PF₃ on CN/Rh(111) at a precoverage of 2.0 CN/nm², 1.01 nm² surface supercell
functional: rev-vdW-DF2
closest P(ads)–Rh(surf) contact: 2.14 angstrom
r(F–P) within the adsorbate: 1.57 angstrom